Compound, Symmetry, Case, Theory, Remark, Result
Mg4HgCd2ZnSb16, I222, -, r²SCAN+rVV10, -, magnetic moment 0.00 μB/atom
K4BaU3O12, Fmm2, -, r²SCAN+rVV10, -, theoretical energy gap 2.23 eV
BeSnTe2, P3m1, -, r²SCAN+rVV10, -, volume per atom 28.3 A^3/atom
CaTaNbO6, Pna21, -, r2SCAN, -, magnetic moment 0.00 μB/atom
Hf3Be3C5, R3m, -, r2SCAN, -, magnetic moment 0.00 μB/atom
Hf2MnCo5B2, P4/mbm, -, r2SCAN, -, volume per atom 11.3 A^3/atom
β-NaFeO2-type MgSiN2, -, -, "r²SCANh, of the electrons alone, at long wavelengths", -, refractive index n 1.993; birefringence 0.028
PtSiS, P213, (201) surface, r²SCAN+D4, may be polar, specific surface energy 1.71 J/m2
Cu37Ga9Si6, R3m, -, PBEsol, -, formation enthalpy -0.11 eV/atom
Hf2TiPt2AuZn3, Cmcm, -, PBEsol, -, bulk modulus K 163 GPa
Hg5CdS6, C2, (1 1 -1) slab, r2SCAN, may be polar, specific surface energy 0.29 J/m2
AuAlSnTe4, I-4, temperature: 300, Boltzmann equation in r²SCAN+rVV10, -, "κl,avg (300 K, phonon BTE, r2SCAN) 0.88 W m⁻¹ K⁻¹; lattice thermal conductivity along the least conductive direction at 300 K (BTE, r2SCAN) 0.76 W m⁻¹ K⁻¹; lattice thermal conductivity anisotropy ratio κ_max/κ_min at 300 K (BTE, r2SCAN) 1.24; average frequency-normalised phonon linewidth at 300 K (Boltzmann transport, r2SCAN) 3.07 %; relative coherence contribution to the lattice thermal conductivity at 300 K (BTE, r2SCAN) 6.04 %"
K2BiIrO6, Fm-3m, -, r2SCAN, -, density ρ 6.48 g/cm^3; decomposition energy (negative if stable) 88 meV/atom; crystal binding energy relative to isolated atoms 3.99 eV/atom; density of states at the Fermi energy 0.48 per eV per atom
Mg2Ti2XeF14, P-1, -, HSE06, -, theoretical lowest direct bandgap 4.93 eV
HfTiSn2O6, R3m, -, HSE06, -, theoretical energy gap 3.14 eV
Ni2InGa, Pmm2, -, r2SCAN, -, magnetic moment 0.00 μB/atom
Ta5Se8, Pmma, -, r²SCAN+rVV10, -, bulk modulus K 91 GPa
Y5Sb4Se, I4/m, spin-orbit: if heavy, "Ziman's formula (on r²SCAN's electron-phonon coupling, with PBEsol's spin-orbit correction)", -, "phonon-limited TCR at 300 K (r2SCAN, including any SOC correction) 0.357 % per K"
TiNbAlB6, P-6m2, -, r2SCAN, -, formation enthalpy -0.64 eV/atom
HfMo3O8, P6_3mc, -, HSE06, -, theoretical lowest direct bandgap 2.19 eV
Sr3NdF9, P4mm, -, "at 0 K, r²SCAN", -, maximum rij^S 2.82 pm/V; clamped (n³r)_max 10.1 pm/V; maximum clamped n³r/ε (ε along the applied field) 0.72 pm/V
mullite-type BiMn2O5, -, temperature: 300, Boltzmann equation in r²SCAN+U, without scattering by spins, "average lattice thermal conductivity at 300 K (r2SCAN+U) 5.54 W m⁻¹ K⁻¹; lattice thermal conductivity along the least conductive direction at 300 K (BTE, r2SCAN+U) 4.67 W m⁻¹ K⁻¹; κL,max/κL,min at 300 K from the r²SCAN+U phonon BTE 1.35"
Zn2Ga4O7F, R3m, -, r2SCAN, -, "ΔR between polarizations at 633 nm 3 points; average interband ε2 from 800 to 2500 nm 0.6; volume-normalized absorption cross-section of a small spherical particle in water, averaged over λ = 700–1350 nm 42.7 μm² per μm³; volume-normalized absorption cross-section of a small spherical particle in water, averaged over λ = 400–700 nm 2.4 μm² per μm³"
PbGa4S4, Pa-3, -, HSEsol, -, magnetic moment 0.00 μB/atom